Computed values

orthorhombic Sc$_{2}$TaRh$_{3}$ [Cmmm, orthorhombic]
functional: r²SCAN
plasma frequency: 5.08 eV
Fermi velocity v$_{F}$ (rms): 4.75 ×10⁵ m/s
ρ$_{0}$ × λ: 9.55 ×10⁻¹⁶ Ω m²
lowest plasma frequency ω$_{p}$: 4.24 eV
highest plasma frequency ω$_{p}$ in any direction: 5.93 eV
figure of merit ρλ along the optimal transport axis: 7.00 ×10⁻¹⁶ Ω m²

cubic Y$_{3}$Co$_{4}$Ge$_{4}$ [I$\bar{4}$3m, cubic]
functional: r²SCAN
plasma frequency: 2.07 eV
Fermi velocity v$_{F}$ (rms): 2.72 ×10⁵ m/s
ρ$_{0}$ × λ: 33.3 ×10⁻¹⁶ Ω m²

tetragonal Ni$_{8}$Pd [I4/mmm, tetragonal]
functional: r²SCAN
plasma frequency: 6.56 eV
Fermi velocity v$_{F}$ (rms): 3.96 ×10⁵ m/s
ρ$_{0}$ × λ: 6.15 ×10⁻¹⁶ Ω m²
lowest plasma frequency ω$_{p}$: 6.31 eV
highest plasma frequency ω$_{p}$ in any direction: 6.68 eV
figure of merit ρλ along the optimal transport axis: 6.04 ×10⁻¹⁶ Ω m²

orthorhombic Ti$_{5}$Nb$_{5}$Ge$_{6}$ [Amm2, orthorhombic]
functional: r²SCAN
plasma frequency: 2.33 eV
Fermi velocity v$_{F}$ (rms): 2.27 ×10⁵ m/s
ρ$_{0}$ × λ: 22.1 ×10⁻¹⁶ Ω m²
lowest plasma frequency ω$_{p}$: 1.64 eV
highest plasma frequency ω$_{p}$ in any direction: 3.29 eV
figure of merit ρλ along the optimal transport axis: 11.9 ×10⁻¹⁶ Ω m²

orthorhombic SrCaNi$_{10}$ [Pmmm, orthorhombic]
functional: r²SCAN
plasma frequency: 4.05 eV
Fermi velocity v$_{F}$ (rms): 3.13 ×10⁵ m/s
ρ$_{0}$ × λ: 11.5 ×10⁻¹⁶ Ω m²
lowest plasma frequency ω$_{p}$: 3.81 eV
highest plasma frequency ω$_{p}$ in any direction: 4.44 eV
figure of merit ρλ along the optimal transport axis: 9.01 ×10⁻¹⁶ Ω m²

orthorhombic SrCa$_{3}$Au$_{2}$ [Pmc2$_{1}$, orthorhombic]
functional: r²SCAN
plasma frequency: 2.72 eV
Fermi velocity v$_{F}$ (rms): 3.44 ×10⁵ m/s
ρ$_{0}$ × λ: 24.6 ×10⁻¹⁶ Ω m²
lowest plasma frequency ω$_{p}$: 2.50 eV
highest plasma frequency ω$_{p}$ in any direction: 3.06 eV
figure of merit ρλ along the optimal transport axis: 21.2 ×10⁻¹⁶ Ω m²

tetragonal FeCoRh [I4mm, tetragonal]
functional: r²SCAN
plasma frequency: 5.88 eV
Fermi velocity v$_{F}$ (rms): 5.73 ×10⁵ m/s
ρ$_{0}$ × λ: 9.91 ×10⁻¹⁶ Ω m²
lowest plasma frequency ω$_{p}$: 5.86 eV
highest plasma frequency ω$_{p}$ in any direction: 5.92 eV
figure of merit ρλ along the optimal transport axis: 9.09 ×10⁻¹⁶ Ω m²

orthorhombic TiRuIrPt [Pmmm, orthorhombic]
functional: r²SCAN
plasma frequency: 5.74 eV
Fermi velocity v$_{F}$ (rms): 4.70 ×10⁵ m/s
ρ$_{0}$ × λ: 7.91 ×10⁻¹⁶ Ω m²
lowest plasma frequency ω$_{p}$: 4.90 eV
highest plasma frequency ω$_{p}$ in any direction: 6.28 eV
figure of merit ρλ along the optimal transport axis: 7.08 ×10⁻¹⁶ Ω m²

BaInSn6 [Amm2]
functional: r²SCAN
plasma frequency: 4.50 eV
Fermi velocity v$_{F}$ (rms): 7.34 ×10⁵ m/s
ρ$_{0}$ × λ: 19.2 ×10⁻¹⁶ Ω m²
lowest plasma frequency ω$_{p}$: 3.82 eV
highest plasma frequency ω$_{p}$ in any direction: 4.94 eV
figure of merit ρλ along the optimal transport axis: 15.2 ×10⁻¹⁶ Ω m²

orthorhombic ScZrGe$_{4}$ [Amm2, orthorhombic]
functional: r²SCAN
plasma frequency: 4.21 eV
Fermi velocity v$_{F}$ (rms): 6.83 ×10⁵ m/s
ρ$_{0}$ × λ: 20.4 ×10⁻¹⁶ Ω m²
lowest plasma frequency ω$_{p}$: 2.72 eV
highest plasma frequency ω$_{p}$ in any direction: 4.99 eV
figure of merit ρλ along the optimal transport axis: 15.4 ×10⁻¹⁶ Ω m²

monoclinic Au$_{8}$Ga$_{2}$Sn [C2/m, monoclinic]
functional: r²SCAN
plasma frequency: 5.90 eV
Fermi velocity v$_{F}$ (rms): 9.18 ×10⁵ m/s
ρ$_{0}$ × λ: 13.5 ×10⁻¹⁶ Ω m²
lowest plasma frequency ω$_{p}$: 5.59 eV
highest plasma frequency ω$_{p}$ in any direction: 6.06 eV
figure of merit ρλ along the optimal transport axis: 12.6 ×10⁻¹⁶ Ω m²

hexagonal ScHfNi$_{4}$Ga$_{2}$ [P$\bar{6}$m2, hexagonal]
functional: r²SCAN
plasma frequency: 4.41 eV
Fermi velocity v$_{F}$ (rms): 4.05 ×10⁵ m/s
ρ$_{0}$ × λ: 10.9 ×10⁻¹⁶ Ω m²
lowest plasma frequency ω$_{p}$: 3.17 eV
highest plasma frequency ω$_{p}$ in any direction: 4.91 eV
figure of merit ρλ along the optimal transport axis: 8.95 ×10⁻¹⁶ Ω m²

tetragonal CuAg$_{2}$ [P4/nmm, tetragonal]
functional: r²SCAN
plasma frequency: 8.26 eV
Fermi velocity v$_{F}$ (rms): 12.4 ×10⁵ m/s
ρ$_{0}$ × λ: 9.22 ×10⁻¹⁶ Ω m²
lowest plasma frequency ω$_{p}$: 8.09 eV
highest plasma frequency ω$_{p}$ in any direction: 8.60 eV
figure of merit ρλ along the optimal transport axis: 9.15 ×10⁻¹⁶ Ω m²

rhombohedral Ca$_{2}$RuAl$_{3}$ [R$\bar{3}$m, rhombohedral]
functional: r²SCAN
plasma frequency: 4.05 eV
Fermi velocity v$_{F}$ (rms): 4.47 ×10⁵ m/s
ρ$_{0}$ × λ: 14.5 ×10⁻¹⁶ Ω m²
lowest plasma frequency ω$_{p}$: 3.75 eV
highest plasma frequency ω$_{p}$ in any direction: 4.60 eV
figure of merit ρλ along the optimal transport axis: 11.4 ×10⁻¹⁶ Ω m²

monoclinic Ac$_{4}$Bi$_{2}$N$_{2}$S [C2/m, monoclinic]
functional: r²SCAN+rVV10
plasma frequency: 1.17 eV
Fermi velocity v$_{F}$ (rms): 3.05 ×10⁵ m/s
ρ$_{0}$ × λ: 120 ×10⁻¹⁶ Ω m²
lowest plasma frequency ω$_{p}$: 0.57 eV
highest plasma frequency ω$_{p}$ in any direction: 1.40 eV
figure of merit ρλ along the optimal transport axis: 89.3 ×10⁻¹⁶ Ω m²

monoclinic Zr$_{2}$Au [C2/m, monoclinic]
functional: r²SCAN
plasma frequency: 3.15 eV
Fermi velocity v$_{F}$ (rms): 4.18 ×10⁵ m/s
ρ$_{0}$ × λ: 22.0 ×10⁻¹⁶ Ω m²
lowest plasma frequency ω$_{p}$: 2.89 eV
highest plasma frequency ω$_{p}$ in any direction: 3.37 eV
figure of merit ρλ along the optimal transport axis: 18.5 ×10⁻¹⁶ Ω m²

orthorhombic Ti$_{2}$ZnO [Cmcm, orthorhombic]
functional: r²SCAN
plasma frequency: 2.32 eV
Fermi velocity v$_{F}$ (rms): 2.30 ×10⁵ m/s
ρ$_{0}$ × λ: 22.6 ×10⁻¹⁶ Ω m²
lowest plasma frequency ω$_{p}$: 1.09 eV
highest plasma frequency ω$_{p}$ in any direction: 2.77 eV
figure of merit ρλ along the optimal transport axis: 15.0 ×10⁻¹⁶ Ω m²

tetragonal Ta$_{4}$VGe$_{3}$ [I4/mcm, tetragonal]
functional: r²SCAN
plasma frequency: 2.11 eV
Fermi velocity v$_{F}$ (rms): 2.70 ×10⁵ m/s
ρ$_{0}$ × λ: 35.5 ×10⁻¹⁶ Ω m²
lowest plasma frequency ω$_{p}$: 1.95 eV
highest plasma frequency ω$_{p}$ in any direction: 2.40 eV
figure of merit ρλ along the optimal transport axis: 31.7 ×10⁻¹⁶ Ω m²

tetragonal YCoRuP$_{2}$ [I$\bar{4}$m2, tetragonal]
functional: r²SCAN
plasma frequency: 3.95 eV
Fermi velocity v$_{F}$ (rms): 4.59 ×10⁵ m/s
ρ$_{0}$ × λ: 15.4 ×10⁻¹⁶ Ω m²
lowest plasma frequency ω$_{p}$: 3.43 eV
highest plasma frequency ω$_{p}$ in any direction: 4.82 eV
figure of merit ρλ along the optimal transport axis: 11.6 ×10⁻¹⁶ Ω m²

tetragonal YGeSe [I4/mmm, tetragonal]
functional: r²SCAN
plasma frequency: 5.17 eV
Fermi velocity v$_{F}$ (rms): 8.38 ×10⁵ m/s
ρ$_{0}$ × λ: 18.6 ×10⁻¹⁶ Ω m²
lowest plasma frequency ω$_{p}$: 0.90 eV
highest plasma frequency ω$_{p}$ in any direction: 6.30 eV
figure of merit ρλ along the optimal transport axis: 12.7 ×10⁻¹⁶ Ω m²

Pd5GeSi [P4/mmm]
functional: r²SCAN
plasma frequency: 3.36 eV
Fermi velocity v$_{F}$ (rms): 6.67 ×10⁵ m/s
ρ$_{0}$ × λ: 30.3 ×10⁻¹⁶ Ω m²
lowest plasma frequency ω$_{p}$: 3.31 eV
highest plasma frequency ω$_{p}$ in any direction: 3.45 eV
figure of merit ρλ along the optimal transport axis: 27.7 ×10⁻¹⁶ Ω m²

Y4NiGa [P21/m]
functional: r²SCAN
plasma frequency: 1.56 eV
Fermi velocity v$_{F}$ (rms): 1.74 ×10⁵ m/s
ρ$_{0}$ × λ: 39.4 ×10⁻¹⁶ Ω m²
lowest plasma frequency ω$_{p}$: 1.06 eV
highest plasma frequency ω$_{p}$ in any direction: 1.99 eV
figure of merit ρλ along the optimal transport axis: 28.2 ×10⁻¹⁶ Ω m²

orthorhombic Ca$_{3}$Cd$_{2}$Tl [Cmmm, orthorhombic]
functional: r²SCAN
plasma frequency: 5.62 eV
Fermi velocity v$_{F}$ (rms): 7.94 ×10⁵ m/s
ρ$_{0}$ × λ: 13.2 ×10⁻¹⁶ Ω m²
lowest plasma frequency ω$_{p}$: 5.52 eV
highest plasma frequency ω$_{p}$ in any direction: 5.73 eV
figure of merit ρλ along the optimal transport axis: 12.5 ×10⁻¹⁶ Ω m²

orthorhombic Th$_{2}$Au$_{3}$Ga [Pmm2, orthorhombic]
functional: r²SCAN
plasma frequency: 3.42 eV
Fermi velocity v$_{F}$ (rms): 4.18 ×10⁵ m/s
ρ$_{0}$ × λ: 19.2 ×10⁻¹⁶ Ω m²
lowest plasma frequency ω$_{p}$: 2.65 eV
highest plasma frequency ω$_{p}$ in any direction: 4.51 eV
figure of merit ρλ along the optimal transport axis: 12.1 ×10⁻¹⁶ Ω m²

tetragonal Sr$_{2}$Pt$_{4}$GaSb$_{3}$ [P$\bar{4}$m2, tetragonal]
functional: r²SCAN
plasma frequency: 4.58 eV
Fermi velocity v$_{F}$ (rms): 5.98 ×10⁵ m/s
ρ$_{0}$ × λ: 15.2 ×10⁻¹⁶ Ω m²
lowest plasma frequency ω$_{p}$: 3.62 eV
highest plasma frequency ω$_{p}$ in any direction: 4.99 eV
figure of merit ρλ along the optimal transport axis: 12.5 ×10⁻¹⁶ Ω m²

monoclinic V$_{6}$CS$_{2}$ [C2/m, monoclinic]
functional: r²SCAN
plasma frequency: 3.21 eV
Fermi velocity v$_{F}$ (rms): 2.71 ×10⁵ m/s
ρ$_{0}$ × λ: 13.9 ×10⁻¹⁶ Ω m²
lowest plasma frequency ω$_{p}$: 2.75 eV
highest plasma frequency ω$_{p}$ in any direction: 3.66 eV
figure of merit ρλ along the optimal transport axis: 10.3 ×10⁻¹⁶ Ω m²

cubic HfNiRhAl [F$\bar{4}$3m, cubic]
functional: r²SCAN
plasma frequency: 1.98 eV
Fermi velocity v$_{F}$ (rms): 2.58 ×10⁵ m/s
ρ$_{0}$ × λ: 35.0 ×10⁻¹⁶ Ω m²

tetragonal ScPt$_{2}$Au [I$\bar{4}$m2, tetragonal]
functional: r²SCAN
plasma frequency: 3.95 eV
Fermi velocity v$_{F}$ (rms): 6.18 ×10⁵ m/s
ρ$_{0}$ × λ: 21.1 ×10⁻¹⁶ Ω m²
lowest plasma frequency ω$_{p}$: 3.18 eV
highest plasma frequency ω$_{p}$ in any direction: 5.17 eV
figure of merit ρλ along the optimal transport axis: 13.3 ×10⁻¹⁶ Ω m²

orthorhombic Hf$_{4}$TiRh$_{3}$ [Pmmm, orthorhombic]
functional: r²SCAN
plasma frequency: 4.02 eV
Fermi velocity v$_{F}$ (rms): 4.12 ×10⁵ m/s
ρ$_{0}$ × λ: 13.4 ×10⁻¹⁶ Ω m²
lowest plasma frequency ω$_{p}$: 3.26 eV
highest plasma frequency ω$_{p}$ in any direction: 4.97 eV
figure of merit ρλ along the optimal transport axis: 9.54 ×10⁻¹⁶ Ω m²

Ir5Pt [P4/mmm]
functional: r²SCAN
plasma frequency: 8.33 eV
Fermi velocity v$_{F}$ (rms): 6.09 ×10⁵ m/s
ρ$_{0}$ × λ: 4.64 ×10⁻¹⁶ Ω m²
lowest plasma frequency ω$_{p}$: 7.42 eV
highest plasma frequency ω$_{p}$ in any direction: 8.75 eV
figure of merit ρλ along the optimal transport axis: 4.16 ×10⁻¹⁶ Ω m²

tetragonal ScCmO$_{4}$ [P4/mmm, tetragonal]
functional: r²SCAN
plasma frequency: 2.75 eV
Fermi velocity v$_{F}$ (rms): 3.31 ×10⁵ m/s
ρ$_{0}$ × λ: 22.9 ×10⁻¹⁶ Ω m²
lowest plasma frequency ω$_{p}$: 2.62 eV
highest plasma frequency ω$_{p}$ in any direction: 3.01 eV
figure of merit ρλ along the optimal transport axis: 19.2 ×10⁻¹⁶ Ω m²

orthorhombic NiCu [Pmmn, orthorhombic]
functional: r²SCAN
plasma frequency: 4.50 eV
Fermi velocity v$_{F}$ (rms): 2.72 ×10⁵ m/s
ρ$_{0}$ × λ: 8.24 ×10⁻¹⁶ Ω m²
lowest plasma frequency ω$_{p}$: 4.27 eV
highest plasma frequency ω$_{p}$ in any direction: 4.64 eV
figure of merit ρλ along the optimal transport axis: 6.54 ×10⁻¹⁶ Ω m²